Q: What does HSE06-D3(BJ) on r2SCAN+rVV10 geometries give for a 6-layer stack of BN in Ab Bc Ca Bc Ca Bc stacking (stacking notation starts at the bottom, capitals mark anions) (remark: not checked against measurements)?
A: The potential step (top vacuum minus bottom vacuum) is 117.0 mV and the OOP 2D polarization (positive when pointing up) is 1.036 pC/m.

Q: What does rev-vdW-DF2 give for a bilayer of H-WSeTe (Se-W-Te from the bottom) in AbA BcB stacking (sites lettered from the bottom, anions in capitals) (remark: not checked against measurements)?
A: The potential step (top vacuum minus bottom vacuum) is 1198.9 mV, the rigid-layer shear (C) mode frequency is 15.2 1/cm and the rigid-layer breathing mode frequency is 24.1 1/cm.

Task: estimate the rev-vdW-DF2 result for a bilayer of ZrSSe (Se-Zr-S from the bottom) on SnSe2 in AbC AcB stacking (sites lettered from the bottom, anions in capitals, strained to a common lattice) (remark: not checked against measurements).
Answer: potential step (top vacuum minus bottom vacuum) 110.4 mV, rigid-layer shear (C) mode frequency 12.8 1/cm and rigid-layer breathing mode frequency 30.8 1/cm

Task: estimate the optB86b-vdW result for a parallel bilayer of CdI2-type ZnBr2 on SnSe2 midway between AbC AbC and AbC BcA stacking (sites lettered from the bottom, anions in capitals, strained to a common lattice) (remark: not checked against measurements).
Answer: potential step (top vacuum minus bottom vacuum) 95.1 mV

Q: What does HSE06-D3(BJ) on r2SCAN+rVV10 geometries give for the AbC CaB stacking of parallel MgBr2 on SnSe2 (anion positions in capital letters, lowest plane first, strained to remove the lattice mismatch) (remark: not checked against measurements)?
A: The potential step (top vacuum minus bottom vacuum) is 42.4 mV.

Task: estimate the HSE06-D3(BJ) on r2SCAN+rVV10 geometries result for PtSSe over HfS2 (Se, Pt and S planes from the bottom up) at the AbC AbC/AbC BcA midpoint stacking (anion positions in capital letters, lowest plane first, strained to remove the lattice mismatch) (remark: not checked against measurements).
Answer: potential step (top vacuum minus bottom vacuum) -776.9 mV

Q: What does optB86b-vdW give for an antiparallel bilayer of Sb2Te3 in AbCaB CbAcB stacking (stacking notation starts at the bottom, capitals mark anions) (remark: not checked against measurements)?
A: The potential step (top vacuum minus bottom vacuum) is 56.0 mV, the rigid-layer shear (C) mode frequency is 13.4 1/cm, the rigid-layer breathing mode frequency is 21.6 1/cm and the ΔV (electrostatic potential averaged over atomic sites, top layer − bottom layer) is 53.8 mV.

Q: What does optB86b-vdW give for a parallel-oriented AlSe-on-ZrS2 heterobilayer (GaSe-type AlSe), AbC-BccB (anion positions in capital letters, lowest plane first, strained to remove the lattice mismatch) (remark: not checked against measurements)?
A: The potential step (top vacuum minus bottom vacuum) is 83.2 mV, the rigid-layer shear (C) mode frequency is 13.5 1/cm and the rigid-layer breathing mode frequency is 34.5 1/cm.

Q: What does rev-vdW-DF2 give for a bilayer of GaSe-type GaInS2 (S-Ga-In-S from the bottom) on PtSe2 in AbC BaaB stacking (anion positions in capital letters, lowest plane first, strained to remove the lattice mismatch) (remark: not checked against measurements)?
A: The potential step (top vacuum minus bottom vacuum) is -308.0 mV, the rigid-layer shear (C) mode frequency is 15.8 1/cm and the rigid-layer breathing mode frequency is 26.7 1/cm.

Q: What does HSE06-D3(BJ) on r2SCAN+rVV10 geometries give for a SnSSe (Se-Sn-S from the bottom) on SnSe2 bilayer with the top layer displaced halfway from the AbC AcB toward the AbC BaC stacking (anion positions in capital letters, lowest plane first, strained to remove the lattice mismatch) (remark: not checked against measurements)?
A: The potential step (top vacuum minus bottom vacuum) is -314.8 mV.

Q: What does rev-vdW-DF2 give for the AbC BcA-stacked SnSSe/HfSe2 heterobilayer with SnSSe on top, ordered Se-Sn-S from the bottom (anion positions in capital letters, lowest plane first, strained to remove the lattice mismatch) (remark: not checked against measurements)?
A: The potential step (top vacuum minus bottom vacuum) is -433.9 mV, the rigid-layer shear (C) mode frequency is 11.8 1/cm and the rigid-layer breathing mode frequency is 28.3 1/cm.

Q: What does HSE06-D3(BJ) on r2SCAN+rVV10 geometries give for a GaSe/HfSSe van der Waals heterostructure with GaSe below and HfSSe above, AbbA CbA stacked, HfSSe sequence Se-Hf-S from the bottom (anion positions in capital letters, lowest plane first, strained to remove the lattice mismatch) (remark: not checked against measurements)?
A: The potential step (top vacuum minus bottom vacuum) is 36.4 mV.